First-principles data

formula	space group	system	method	unit cell dimension a [Å]	lattice parameter c [Å]	average bond length at the dopant site (6 nearest neighbors) [Å]	change in cell volume per atom [%]
La4O	R-3m	N substituting for O, 1 in 7	GGA-PBEsol	7.211	8.855	2.526	0.390